Within HSE06+D3(BJ), P_Se (next to 1 Bi and 2 Sb) in Bi3Sb3Se2Te7 [Cm, #8] (1 out of 6) is found to have a substitution energy of 1.30 eV.
Te_Se (site 5 of 5) in TiPt3S3Se5 [Cm, #8] (1 out of 10) was studied in r2SCAN+D3(BJ), where its substitution energy equals 0.27 eV.